DFT results

## initially bare TiN(100), with N replaced by O at 2.8 per nm², recoil ejection of Ti from the surface, outward normal kick, Ti site with 3 Ti-N and 2 Ti-O bonds to the surface, 0.22 Å down from the uppermost atom, 0.71 nm² surface cell at 0 K
r²SCAN+rVV10 on r²SCAN geometries results
remark: not checked against measurements; the free atom's calculated spin isn't the real one's
vertical dissociation energy for removing a neutral titanium atom at fixed geometry: 8.52 eV

## the reaction SiH4* → SiH3* + H* on Ni/Si-terminated NiSi(111) precovered with 8.6 CO per nm², 1.16 nm² cell
r²SCAN+rVV10//rev-vdW-DF2 results
remark: the same calculation in rev-vdW-DF2 missed its lab check on clean surfaces' barriers; the surface itself rearranges; the layer rearranges into a higher form than its reference, and a lower one may exist; the barrier may be too low, as DFT didn't follow the whole path; the clean surface's value is doubtful; it binds differently on the clean surface
change in apparent activation energy relative to the clean surface, both measured from the gas phase: 0.95 eV

## α-cristobalite SiO$_2$(101) surface with 4.9 single silanol groups per nm², band of the bend of OH bonded to Si (the higher in wavenumber of 2 such; one mode per cell) at the reacting site before the step O-Hf(C5H5)2Cl* + H2O → O-Hf(C5H5)2(OH)* + HCl (earlier: HfCp2Cl2 binds at O-H and loses Cl as HCl), cell area 1.6 nm²
r²SCAN+rVV10 results
weight of the assigned motion in the band: 76 %

## Al(CH$_3$CH(CH$_2$)CH$_3$)2Cp on the Al-terminated NiAl(100) surface
detailed balance with unit sticking on RPBE//rev-vdW-DF2 results
remark: the same calculation in rev-vdW-DF2 missed its lab check on binding energies; a bond is so stretched that an adsorbate may be little more than its pieces; an adsorbate's ring lies on the surface, and has nearly left its metal
base-10 logarithm of the desorption rate constant in s⁻¹ at 200 °C: 11.1
base-10 logarithm of the desorption rate constant in s⁻¹ at 300 °C: 12.8
base-10 logarithm of the desorption rate constant in s⁻¹ at 400 °C: 13.9

## α-Al$_2$O$_3$, complex of a fluorine substitutional on oxygen and a hafnium substitutional on aluminum ($\mathrm{F_{O}}$–$\mathrm{Hf_{Al}}$), energetically preferred configuration in each charge state
HSE06 results
remark: not checked against measurements
lowest principal value of the force dipole tensor at defect charge q = 0 (positive when it dilates the crystal): 22.4 eV
intermediate eigenvalue of the elastic dipole tensor in charge state 0 (positive for lattice expansion): 31.6 eV
elastic dipole tensor, max. principal value (q = 0, > 0 for expansion): 34.3 eV

## transition state for the gas-phase protolysis reaction Hf(CH$_3$O)$_2$(OH)$_2$ + H$_2$O → Hf(CH$_3$O)(OH)$_3$ + CH$_3$OH, reaction path with 2S+1 = 1
ωB97X-D3(BJ) results
imaginary frequency magnitude: 799 cm-1
Hirshfeld charge of the first reactant fragment: 0.03 e

## β-Si$_3$N$_4$(0001) functionalized with NH$_2$ at 6.0/nm² and NH at 6.0/nm², band of the bend of NH bonded to two Si (2 modes per cell) at the reacting site before the step N-H* + B2H6 → N-B2H5* + H2, cell area 1.5 nm²
PBEsol results
remark: not checked against measurements; rough, from few k-points
IR intensity per cell summed over both in-plane directions: 400 km/mol

## w-AlN, complex of a boron substitutional on aluminum and an yttrium substitutional on aluminum ($\mathrm{B_{Al}}$–$\mathrm{Y_{Al}}$), charge -1, spin 1/2, about Cs symmetry, nucleus: Al with 4 N at 1.88 to 1.92 Å and 1 B at 2.39 Å, 2.39 Å from the atom with the most spin, mean of 2 alike
HSE06 results
Voronoi spin population of the atom: 0.077 electrons
PAW-sphere s spin population of the atom: -0.001 electrons
p-projected spin magnetization within the atom's PAW sphere: 0.014 electrons
N$_d$↑ − N$_d$↓ in the atom's PAW sphere: 0.017 electrons

## dissociation of adsorbed SiClI$_2$ to adsorbed SiI$_2$ and Cl on Sc/Si-terminated ScSi(010) (unit cell with c < a < b)
harmonic transition-state theory on optB88-vdW//rev-vdW-DF2 results
remark: the same calculation in rev-vdW-DF2 missed its lab check on barriers; a reactant or product has no intact minimum; further bonds break past the saddle
log10 k$_f$(200 °C) in s⁻¹: 8.3
log10 k$_f$(300 °C) in s⁻¹: 9.1
log10 k$_f$(400 °C) in s⁻¹: 9.6

## In-Zn-O in the amorphous phase (In:Zn at. ratio 1:5), O atom (bonded to 4 Zn at 1.97 to 2.03 Å), quenched sample no. 3, free of defects
LAK on r²SCAN geometries results
remark: such values missed their lab check; a learned potential made the glass
nuclear quadrupole coupling constant C_Q of ¹⁷O: -2.19 MHz

## cubic InP [F-43m, #216], complex of an oxygen substitutional on phosphorus and a silicon substitutional on indium ($\mathrm{O_{P}}$–$\mathrm{Si_{In}}$), charge +2, Cs symmetry, atom: the defect's O, with 1 Si and 1 In as neighbours
r2SCAN results
remark: the defect has a further local mode, which wasn't calculated
largest principal self-force constant with all other atoms frozen: 29.3 eV/Å²
second-largest eigenvalue of the single-atom Hessian (all other atoms frozen): 4.21 eV/Å²
minimum principal value of the onsite force-constant tensor Φ$_{ii}$ (all other atoms clamped): 2.99 eV/Å²

## EI channel yielding rearranged [N(Si(CH3)3)2]⁺ and neutral PH$_2$ from gas-phase PH$_2$(N(Si(CH3)3)2), with 2 electrons outgoing, hmds: bis(trimethylsilyl)amido
B2GP-PLYP-D3(BJ)//ωB97X-D3(BJ) results
remark: not checked against measurements
thermochemical reaction threshold ΔE(0 K): 8.94 eV

## In-Ga-O in the amorphous phase (In:Ga at. ratio 1:2), O atom (neighbours Ga at 1.78 Å (which has 4 O), In at 1.97 Å (4 O); 2.92 Å from the defect) at an O vacancy (charge 0; the missing O was bonded to 2 In and 1 Ga; nearest metals In at 1.8 Å, Ga at 1.8 Å, In at 2.5 Å, Ga at 3.6 Å and Ga at 3.6 Å)
LAK with a full core hole on r²SCAN geometries results
remark: such values missed their lab check; a learned potential made the glass
O K-edge XAS onset shift vs. the same atom in the defect-free structure: -0.48 eV
shift of the intensity-weighted mean energy of the O K-edge absorption vs. the same atom with the defect absent: 0.25 eV

## Ga-Zn-O in the amorphous phase (Ga:Zn at. ratio 1:2), Zn atom (bonded to 4 O; 3.25 Å from the defect) at an O vacancy (charge +2; the missing O was bonded to 1 Ga and 2 Zn; nearest metals Zn at 2.4 Å, Ga at 2.4 Å, Zn at 3.0 Å, Zn at 3.2 Å and Zn at 3.5 Å)
r2SCAN results
remark: not checked against measurements; a learned potential made the glass; without the cell's charged background, about 0.2 eV higher per unit of positive charge; with the core hole its sign may differ
initial-state Zn 1s binding energy relative to the average for zinc in the defect-free film: 0.00 eV
Zn 1s binding energy shift without final-state effects, relative to the same atom in the absence of the defect: 0.22 eV

## In vacancy near the heterointerface of In$_{0.5}$Ga$_{0.5}$As grown pseudomorphically on InP(001), 6.7 Å into the InP from interface 1, at a site bonded to 4 P, Fermi level at the VBM of In0.5Ga0.5As, against tetragonal In
HSE06 results
remark: one site in one model; a hybrid's energy for a metal is a doubtful reference; not checked against measurements
formation energy of the defect with charge q = -2: 5.01 eV
formation energy of the defect with charge q = -3: 5.49 eV

## amorphous InGaZnO$_4$ slab bearing 6.9 OH per square nanometer of surface, band of the bend of OH bonded to Ga (mixed with the bend of OH bonded to two Zn; the higher in wavenumber of 2 such; one mode per cell) at the reacting site after the step O-HfCl3* + H2O → O-HfCl2(OH)* + HCl (earlier: HfCl4 binds at O-H and loses Cl as HCl), cell area 1.2 nm²
PBEsol results
remark: not checked against measurements; one small patch, and a learned potential made the glass; other bonds also changed, which the equation doesn't show; the product may have lower forms
infrared intensity I$_⊥$ (per cell, field perpendicular to the surface plane): 0.4 km/mol